At the transition-state theory on rev-vdW-DF2//r²SCAN+rVV10 (no better than guessing on published processes) level, the initial uptake of tricarbonyl(trimethylenemethane)ruthenium after the inhibitor bis(dimethylamino)dimethylsilane (100 Pa; a layer with a one-molecule gap in each cell wherever it stays, which leaves SiOCH with none) on bare C54-TiSi2(001) versus methylated amorphous SiO2 (a model of SiOCH), with 2.8 Si-CH3 and 1.4 OH per nm² (precursor at 10 Pa) (remark: this method missed its lab check on sticking probabilities; first steps on ideal surfaces, not a film's selectivity; one patch of a glass that a learned potential made; the limits are for a further step that takes 1 s or no time; the slab has a lower form; the slab may have a lower form; this approach missed its lab check on selectivity; uptake on SiOCH may be too low; uptake on TiSi2(001) may be too high) shows a lower bound of log10 of the TiSi₂(001)-to-SiOCH uptake-rate ratio at 250 °C of 9.9, a lower bound of log10 of the TiSi₂(001)-to-SiOCH uptake-rate ratio at 350 °C of 9.0, a log10 of the TiSi₂(001)/SiOCH uptake rate ratio, upper limit, at 250 °C of 12.3 and a log10 of the TiSi₂(001)/SiOCH uptake rate ratio, upper limit, at 350 °C of 13.1.